Calculated properties

With optB88-vdW on rev-vdW-DF2 geometries, we obtain for an ordered monolayer of the phosphonic acid C12H27O3P (R-PO(OH)2 → RPO3* + H2, R = dodecyl) on clean Cu(100) (4.51 molecules per square nanometre, with 2 in the computational cell) (remark: not checked against measurements) a SAM formation energy per molecule vs the unfunctionalized surface and gas-phase precursor (negative if exothermic) of -2.45 eV.
With BEEF-vdW on rev-vdW-DF2 geometries, we obtain for an ordered monolayer of the phosphonic acid C4H11O3P (R-PO(OH)2 → RPO3H* + H*, R = butyl, H* on a surface anion) on clean monoclinic ZrO2(-111) (4.51 molecules per square nanometre, with 2 in the computational cell) (remark: not checked against measurements; a proton has passed between the heads, so the equation gives their average form) a SAM formation energy per molecule vs the unfunctionalized surface and gas-phase precursor (negative if exothermic) of -2.19 eV.